Calculated properties

When SrPtGe2 in Immm is calculated with DFT (r2SCAN), the magnetization M is 0.00 μB/atom.

We ran DFT (r2SCAN) on Ni2GaS3 in Cc and found that its shear modulus G is 30 GPa and its Young's modulus is 80 GPa.

When rhombohedral NaSr3RuO6 in R-3c is calculated with hybrid DFT (HSE06), the calculated band-gap energy is 2.93 eV.

We ran AMSET without the carriers' screening of phonons (r2SCAN's bands fitted to HSE06's, with spin-orbit coupling) on tetragonal Cu2MgSnS4 in P-42m and found that its fraction of electron scattering due to polar phonons in the pure crystal at 600 K is 94 %, its best-to-worst-axis S²σ ratio at 600 K from AMSET, at the electron concentration that maximizes the best-axis S²σ is 1.0, its n-type PF_max at 600 K (AMSET, best axis) is 14.0 μW/(cm K²), its electrical conductivity σ calculated with AMSET for 10¹⁹ cm⁻³ electron doping at 600 K is 134 S/cm and its AMSET carrier mobility at an n-type doping level of 10¹⁹ cm⁻³ and T = 600 K is 84 cm2/V·s.